Computed values

Compound; Symmetry; Case; Method; Result
VMnGaC; #164; N_i^0, 32-atom supercell; r²SCAN; "density of states within about 0.4 eV of the Fermi level 0.491 states/eV per atom; spin polarisation near the Fermi level -23.30 %; largest spin moment on one atom 2.512 μB"
NiCo2Ge2; #51; In_Ge (9-fold site), 1 in every 12 substituted; SCAN+rVV10; density of states within about 0.4 eV of the Fermi level 0.640 states/eV per atom
ZnGa2SiAs4; #121; -; rVV10; volume 23.3 Å³ per atom
Ba2Sr2Ca3; #166; Ca_Ba^0, 28-atom supercell; r²SCAN+SOC; density of states within about 0.4 eV of the Fermi level 1.406 states/eV per atom